First-principles data

With RPBE, we obtain for a single Au adatom on bare CoSi2(111), ending in a Si-Co-Si trilayer (remark: the same calculation in r2SCAN+rVV10 missed its lab check on metal adatoms) an energy change on adsorbing an isolated atom on the surface (negative if bound) of -2.914 eV.
With transition-state theory with Eckart tunneling on r2SCAN-D4//ωB97X-D3(BJ), we obtain for the gas-phase ligand exchange MoH2(EtCp)2 + Al(CH3)3 → MoH(EtCp)2(CH3) + AlH(CH3)2 (remark: not checked against measurements) a log10 k_HPL at 100 °C (k in cm³/molecule/s) of -35.7, a log10 k_HPL at 200 °C (k in cm³/molecule/s) of -31.5, a log10 k_HPL at 300 °C (k in cm³/molecule/s) of -28.7 and a log10 k_HPL at 400 °C (k in cm³/molecule/s) of -26.7.
Calculations on tantalum in an interstitial position in zircon-type ZrSiO4 with r2SCAN with HSE06 band edges (remark: a lower state may be missing; an unsure finite-size correction; such peaks were too low in GaN) yield a free-to-bound emission peak (radiative electron capture, initial q = +4) of 2.79 eV.
Calculations on the gas-phase oxidative addition Ru(Me-amd)2(CO) + N2H4 → Ru(Me-amd)2(NH2)2(CO) (Me-amd: N,N'-dimethylacetamidinate) with transition-state theory with Eckart tunneling on PBE0-D3(BJ)//ωB97X-D3(BJ) (remark: the same calculation in ωB97M-V missed its lab check on rates; spin-contaminated; may be far slower at low pressure) yield a log10 k_HPL at 100 °C (k in cm³/molecule/s) of -35.8, a log10 k_HPL at 200 °C (k in cm³/molecule/s) of -31.5, a log10 k_HPL at 300 °C (k in cm³/molecule/s) of -28.5 and a log10 k_HPL at 400 °C (k in cm³/molecule/s) of -26.3.
Calculations on osmium substituting for gold in Al2Au [Fm-3m, No. 225] with RPBE on r2SCAN geometries (remark: not checked against measurements) yield a heat of solution of osmium (references: bulk Os and bulk Au) of 0.36 eV.
With rev-vdW-DF2, we obtain for subsurface interstitial F under the ferromagnetic Co(0001) surface (2.1 F atoms/nm², most stable site 2.15 to 4.3 Å deep) a Δr_max (host atoms) of 0.73 Å and a host strain energy E_strain of 2.34 eV.
Calculations on H2 adsorbed on Mo(321) precovered with 6.3 I per nm² (1.11 nm² cell) with optB88-vdW//rev-vdW-DF2 (remark: a rough estimate, and no saddle) yield an energy barrier for the molecule to penetrate the adlayer, relative to the gas phase of 0.43 eV.
Calculations on a complex of silicon substituting for aluminum and oxygen substituting for nitrogen in w-AlN (charge -1, spin 1/2, about Cs symmetry, nucleus: Al with 4 N at 1.88 to 1.90 Å, 3.26 Å from the atom with the most spin, mean of 2 alike) with r2SCAN on HSE06 geometries (remark: the isotropic part lacks core polarization) yield an isotropic ²⁷Al HFCC of 25.0 MHz and an axial part b of the aluminum-27 hyperfine interaction (A∥ = A_iso + 2b) of 1.79 MHz.
With ωB97X-D3(BJ), we obtain for the reactant complex of the gas-phase protolysis TaCl5 + CH3C(O)OH → Ta(CH3C(O)O)Cl4 + HCl (singlet) a d(H–Cl) for the bond formed by the reaction of 2.07 Å and a Mayer bond order of the H–Cl bond formed in the reaction of 0.15.
Calculations on strontium substituting for indium in AlIn3As4 [P-43m, No. 215] (ordered phase of the alloy) with r2SCAN+rVV10 yield a Bader charge on Sr for defect charge state q = -1 of 1.41 e.
Calculations on a Ga atom (bonded to 4 O; 2.58 Å from the defect) at an O vacancy holding two H (charge +2; as one H on metal and a hydroxyl; the missing O was bonded to 1 In and 2 Zn; nearest metals Zn at 1.9 Å, Zn at 2.0 Å, In at 2.1 Å, In at 3.3 Å and Ga at 3.4 Å) in In-Ga-Zn oxide (amorphous, 3:1:2 metal atomic ratio) with HSE06 on r2SCAN geometries (remark: such values missed their lab check; a learned potential made the glass; the sign means little, as η is near 1) yield a NQCC C_Q for Ga-71 of 11.4 MHz.
With r2SCAN, we obtain for an In atom (bonded to 6 O; 3.31 Å from the defect) at interstitial H (charge -1; as a hydroxyl; nearest metals Ga at 2.3 Å, Ga at 2.5 Å, In at 2.5 Å, Ga at 2.9 Å and In at 3.0 Å) in indium gallium oxide (amorphous, 1 In per 2 Ga) (remark: such values missed their lab check, which had only other elements; a learned potential made the glass; metals trap two of the electrons, and in HSE06 such forms are almost never as stable as charge +1; includes a lasting rearrangement of the glass) a ¹¹⁵In C_Q of -168 MHz and an electric field gradient asymmetry parameter of 0.22.
With HSE06 at r2SCAN's lattice, we obtain for a complex of manganese substituting for gallium and boron substituting for gallium in wurtzite GaN [P63mc, No. 186] (charge state +1, C1 symmetry) a mean separation of the defect's boron atom from 4 neighbouring nitrogen atoms of 1.656 Å.
Calculations on an O atom (bonded to 3 In; 2.98 Å from the defect) at interstitial H (charge +1; as a hydroxyl; nearest metals Zn at 2.4 Å, Zn at 2.5 Å, In at 2.6 Å, In at 2.7 Å and In at 2.7 Å) in indium zinc oxide (amorphous, 1 In per 3 Zn) with r2SCAN (remark: such values missed their lab check; a learned potential made the glass) yield an oxygen-17 quadrupolar coupling C_Q of 4.67 MHz and an electric field gradient asymmetry parameter of 0.47.
With binary-encounter-Bethe (BEB) theory on G0W0 levels//ωB97X-D3(BJ), we obtain for gaseous InCl(NEtMe) (name: chloro(ethylmethylamido)indium) (remark: not checked against measurements) a total electron-impact ionization cross section at 10 eV of 0.345 Å², a total electron-impact ionization cross section at 12 eV of 1.56 Å², a total electron-impact ionization cross section at 15 eV of 3.91 Å², a total electron-impact ionization cross section at 20 eV of 8.16 Å², a total electron-impact ionization cross section at 30 eV of 14.1 Å² and a total electron-impact ionization cross section at 50 eV of 18.9 Å².
With optB86b-vdW, we obtain for CdI2-type ZnBr2 on PtSe2 in antiparallel AbC AcB stacking (sites labeled bottom to top, uppercase for anions and lowercase for cations, strained to the same lattice parameter) (remark: not checked against measurements) an E_VBM − E_vac (top side) of -5.610 eV and an E_C − E_vac,top of -4.253 eV.
With r2SCAN, we obtain for indium in an interstitial position in NbB2 [P6/mmm, No. 191] (remark: not checked against measurements; the ideal crystal is unstable in this method; it pushes an atom of B off its site) a solution energy of In relative to bulk In of 12.11 eV.
Calculations on silicon substituting for zirconium in monoclinic ZrO2 (uncharged defect, silicon relaxed away from the ideal site) with r2SCAN yield a d(Si–O) for the 7th closest O atom among the neighbours of Si and of its initial site of 2.93 Å and a Si–O stretching force constant for the 7th nearest O among the neighbors of Si and of its initial site of -1.3 eV/Å².
Calculations on an S atom (bonded to C, and to Al of the surface) of intact adsorbed COS on clean (0001)-oriented α-Al2O3 surface (areal coverage of 0.73 per square nanometer) with r2SCAN on r2SCAN+rVV10 geometries yield a S Bader charge (ground state) of -0.31 e, a Bader charge of S with the core hole (hole charge included) of -0.14 e and an extra electrons in the adsorbate's Bader volumes with the core hole relative to the ground state (overestimate of charge transfer) of 0.28.
Calculations on WO(CH3)3F + Al(CH3)3 → WO(CH3)4 + Al(CH3)2F (gas-phase ligand exchange) with CCSD(T)//ωB97X-D3(BJ) (remark: not checked against measurements) yield an enthalpy of reaction at 298 K of -6.8 kJ mol⁻¹.
Calculations on the recoil ejection of H3O from the surface of initially bare amorphous HfO2, then modified (added HBr: 10.0 per nm²) (kick along the outward normal to the group H3O as a whole, which has no covalent bonds to the surface and whose O lies 1.36 Å below the highest atom, 1.19 nm² cell at 0 K) with r2SCAN+rVV10 on r2SCAN geometries (remark: not checked against measurements; it's an ion on the surface but leaves neutral, so this includes moving an electron; a learned potential made the glass) yield a ΔE for removal of neutral H3O to infinity (all atoms frozen) of 5.59 eV.
Calculations on titanium in an interstitial position in zinc-blende InP [F-43m, No. 216] (at the energy minimum of the migration path) with r2SCAN (remark: this method missed its lab check) yield a relaxation volume at charge +4, Fermi level at the top of the valence band of 30.4 Å^3 and a relaxation volume ΔV_rel of the +4 charge state, Fermi energy at the conduction band edge of 85.1 Å^3.
With r2SCAN+rVV10, we obtain for the band of the bend of SiH bonded to three Si (4 modes per cell) at the reacting site before the step Br* + H* → HBr(g) (at two bonded surface atoms (Ge-Br and Ge-H)) on Si(110) with adsorbed H covering the rest of the surface (supercell cross-section 1.3 nm²) (remark: not checked against measurements) an out-of-plane IR intensity per cell of 1.6 km/mol.
With HISS, we obtain for V_Al near the interface of coherently strained Al0.5Ga0.5N on GaN(0001) (Al0.5Ga0.5N side of interface 2, which is the N-polar (000-1) face of GaN, 6.0 Å in, 4 N nearest neighbours) (remark: one site in one model; the defect moves or rebonds away from this site; not converged with the cell's size; the same calculation in HSE06 missed its lab check) an ε(+4/+3) − E_VBM, GaN of 0.27 eV and an ε(+3/0) − E_VBM, GaN of 0.92 eV.